DFT (r2SCAN) run on SrRh [Cmcm, No. 63] finished: ρ = 5.73 g/cm^3, energy relative to competing phases = 3 meV atom⁻¹, E_coh per atom = 3.86 eV per atom, DOS(EF) = 0.57 per eV per atom
HSEsol run on GdGa18B5N24 [P1, No. 1] finished: ρ = 6.03 g/cm^3, energy relative to competing phases = 211 meV atom⁻¹
DFT (r2SCAN) run on ZrGeSi [Cmcm] finished: ρ = 6.06 g/cm^3, energy relative to competing phases = 24 meV atom⁻¹, E_coh per atom = 5.37 eV per atom, DOS(EF) = 0.22 per eV per atom
DFT (PBEsol) run on Sc6Hg2B10Bi [P3m1, No. 156] finished: ρ = 6.71 g/cm^3, energy relative to competing phases = 45 meV atom⁻¹, DOS(EF) = 0.40 per eV per atom
r²SCAN+U+rVV10 run on NiMo2O7 [P-1] finished: ρ = 5.01 g/cm^3, energy relative to competing phases = 48 meV atom⁻¹
r²SCAN+rVV10 run on Ca2MgIn2As2Te2 [P63/mmc, No. 194] finished: ρ = 4.96 g/cm^3, E_coh per atom = 3.59 eV per atom
r²SCAN+rVV10 run on BaPd [Fm-3m, No. 225] finished: ρ = 6.25 g/cm^3, E_coh per atom = 3.76 eV per atom, DOS(EF) = 0.026 per eV per atom
hybrid DFT (HSE06) run on Ca12NiCu11As12 [P-62m, No. 189] finished: ρ = 4.92 g/cm^3, energy relative to competing phases = 6 meV atom⁻¹